Calculated properties

crystal  system  functional  remark  ¹⁷O quadrupole coupling C_Q (eQV_zz/h) [MHz]
amorphous InGaZnO4 of low density (5.24 g/cm³)  O atom (bonded to 1 In, 1 Ga and 1 Zn; 3.27 Å from the defect) at an O vacancy (charge +2; the missing O was bonded to 2 Ga and 1 Zn; nearest metals Ga at 2.2 Å, Zn at 2.3 Å, Ga at 2.6 Å, Zn at 3.0 Å and Ga at 3.3 Å)  LAK on r²SCAN geometries  such values missed their lab check; a learned potential made the glass; the structure isn't a minimum in HSE06; includes a lasting rearrangement of the glass  4.45